DFT results

[r²SCAN] zinc-blende GaSb (F-43m), neutral Ga vacancy, 32-atom cell: calculated ε(lowest unoccupied) − ε(highest occupied) = 0.000 eV
[PBE+D3(BJ)] Sb2SeTe2 (R3m, No. 160), neutral missing Se atom (v_Se), 35-atom cell: calculated ε(lowest unoccupied) − ε(highest occupied) = 0.041 eV
[PBE] CdZn2O3 (P3m1, No. 156), Ga replacing Cd (Ga_Cd), 1 in 4: calculated ε(lowest unoccupied) − ε(highest occupied) = 0.000 eV
[PBE+D3] bismuth antimonide (BiSb) (P21/m, No. 11), Pb replacing Bi (Pb_Bi), 25% Pb: calculated ε(lowest unoccupied) − ε(highest occupied) = 0.000 eV
[PBE] WMoS3Se (P3m1, No. 156), neutral S antisite on the Mo site (S_Mo) (next to 6 S), 36-atom cell: calculated ε(lowest unoccupied) − ε(highest occupied) = 0.000 eV
[PBE] HgZnSe2 (P3m1, No. 156), In replacing Zn (In_Zn) (site 2 of 2), 1 in 8: calculated ε(lowest unoccupied) − ε(highest occupied) = 0.000 eV
[LDA] WMoS4 (P-6m2), Bi substituting for Mo, 1 in 4: calculated ε(lowest unoccupied) − ε(highest occupied) = 0.000 eV
[r²SCAN] In2GaN3 (P3m1, No. 156), Pb replacing In (Pb_In) (site 4 of 4), 1 in 12: calculated ε(lowest unoccupied) − ε(highest occupied) = 0.000 eV
[revPBE+D3(BJ)] HgCdSTe (P-4m2, No. 115), P replacing S (P_S), 1 in 8: calculated ε(lowest unoccupied) − ε(highest occupied) = 0.000 eV
[r²SCAN] GeSi2 (P3m1, No. 156), neutral missing Ge atom (v_Ge) (next to 4 Ge), 48-atom cell: calculated ε(lowest unoccupied) − ε(highest occupied) = 0.000 eV
[PW91] Ge15Si (P3m1, No. 156), neutral missing Ge atom (v_Ge) (site 2 of 15), 48-atom cell: calculated ε(lowest unoccupied) − ε(highest occupied) = 0.000 eV
[PBEsol] PbCdSeTe (R3m), Sb substituting for Se, 1 in 7: calculated ε(lowest unoccupied) − ε(highest occupied) = 0.000 eV